According to DFT (PBEsol), PtAu (No. 221) (remark: doubtful) has an energy relative to the CuPt-type phase of 101.9 meV per atom.

At the WC level, HfZr (No. 221) (remark: doubtful: it includes the strain energy of another functional's geometry) shows an energy relative to the CuPt-type phase of 61.59 meV per atom.